[r2SCAN+rVV10] Br1 F1 Sn1 (P21/m, No. 11): harmonic average of the effective mass of holes over crystal directions = 1.506 m0
[DFT-PBEsol] Ge1 N8 Si4 Sn1 (Pm, No. 6) (remark: doubtful): harmonic average of the effective mass of holes over crystal directions = 1.451 m0
[DFT-HSE06] F9 Ga1 Sc2 (P-3m1, No. 164), -3.6% strain along [0001], no Poisson relaxation (remark: doubtful): harmonic average of the effective mass of holes over crystal directions = 2.953 m0
[PBEsol+U] Al1 F6 Ni1 Tl1 (P312, No. 149), (0001) plane strained biaxially by +2.4%: harmonic average of the effective mass of holes over crystal directions = 1.289 m0, maximum spin magnetic moment on a single atom = 1.789 μ_B, strain energy = 5.859 meV atom⁻¹, half-trace of the in-plane stress tensor (compression negative) = 2.462 GPa
[DFT-r2SCAN] Al1 Ga1 N5 Sc1 Y2 (Cm, No. 8): harmonic average of the effective mass of holes over crystal directions = 1.909 m0
[PBEsol+D3(BJ)] Ba1 I1 Sb1 Sr1 (R3m, No. 160): harmonic average of the effective mass of holes over crystal directions = 0.483 m0
[DFT-HSE06] S7 Se1 Sn3 Ti1 (R3m, No. 160), +2% strain along [0001], no Poisson relaxation (remark: doubtful): harmonic average of the effective mass of holes over crystal directions = 0.965 m0
[DFT-r2SCAN] Mg2BiSbN4 (Pmn21) (remark: doubtful): harmonic average of the effective mass of holes over crystal directions = 0.918 m0
[r2SCAN+D3(BJ)] C10H22MgN4O16P4 (P-1, No. 2), under 2 GPa pressure: harmonic average of the effective mass of holes over crystal directions = 3.379 m0
[r2SCAN+rVV10] C12H12Br12 (P-1, No. 2) (remark: doubtful): harmonic average of the effective mass of holes over crystal directions = 3.085 m0
[DFT (LDA)] Cl4 H2 Sn2 (P21/c, No. 14): harmonic average of the effective mass of holes over crystal directions = 2.097 m0
[DFT-r2SCAN] As1 Cl3 Hg3 (Pm, No. 6): harmonic average of the effective mass of holes over crystal directions = 0.155 m0